Simulation summary

## orthorhombic PbCdBr4 [P2_12_12_1, #19], (101) facet
r²SCAN+rVV10 results
specific surface energy: 0.2 J/m2

## tetragonal CaYAlO4 [I4mm, #107], (100) facet
G0W0@r²SCAN, with the vacuum from r²SCAN results
remark: about 0.7 eV more on a face of like energy
IP (G0W0, most stable surface): 6.46 eV
depth of the G0W0 conduction band minimum below the vacuum level at the most stable surface: 0.37 eV

## tetragonal CrTi2N3 [P4/nmm, #129], (001) facet
r2SCAN results
specific surface energy: 1.4 J/m2

## CaLu2Rh2GeSi2 [Cmcm]
r2SCAN results
B_0: 99 GPa

## LiFeIr3Al [Amm2], (011) surface
r2SCAN results
specific surface energy: 2.4 J/m2

## PtSO4 [C2/c], (100) surface, on: cation
r2SCAN results
E_ad of CO on a metal(loid) cation: -1.66 eV
E_ad of H2O on a metal(loid) cation: -0.98 eV
CO adsorption energy minus H2O adsorption energy on a metal/metalloid cation: -0.68 eV

## orthorhombic Sc2Fe3Co [Cmcm, #63], (110) facet
r2SCAN results
specific surface energy: 2.0 J/m2

## V6WRu [I4/mmm], (211) surface
r2SCAN results
specific surface energy: 3.3 J/m2

## trigonal LaMgAlSiN4 [P3_1, #144]
r2SCAN results
B_0: 163 GPa

## cubic Ni7Pt [Fm-3m, #225], (111) facet, slab: large
RPBE results
E_ads of H2O (RPBE): -0.14 eV
E_ads of NH3 (RPBE): -0.56 eV
RPBE adsorption energy difference (H2O minus NH3): 0.43 eV

## tetragonal Ho3Pt2 [P4/mbm, #127], (301) facet
r2SCAN results
specific surface energy: 1.3 J/m2

## orthorhombic Ca3Lu2Ge5 [Cmcm, #63]
r2SCAN results
shear elastic modulus: 46 GPa
Young's modulus: 112 GPa